Task: estimate the PBE result for IrOs3Hf4 [Im-3m].
Answer: magnetic moment 0.00 μ_B/atom